{"formula": "LaMgAsO", "sg": "P4/nmm", "xc": "DD-RSH-CAM", "computed Eg^dir [eV]": 2.132}
{"formula": "M-fergusonite lutetium orthoniobate", "xc": "Hartree-Fock", "computed Eg^dir [eV]": 13.94}